Computed values

Be<sub>2</sub>Si<sub>2</sub>BiAs<sub>3</sub> (C2) by PBEsol+D3(BJ) (remark: doubtful: it includes the strain energy of another functional's geometry) → formation enthalpy 0.00 eV per atom
InCoSc<sub>2</sub> (P4/mmm) by MACE-MPA-0 (machine-learned potential) → atomic volume 18.9 Å^3/atom
Pd<sub>3</sub>SrB (Imma), in the SrNi<sub>3</sub>B lattice by r2SCAN → DOS near E<sub>F</sub> (about ±0.2 eV) 0.264 states/eV per atom
PbCuCe (P6<sub>3</sub>/mmc) by HSE06 → formation enthalpy -0.80 eV per atom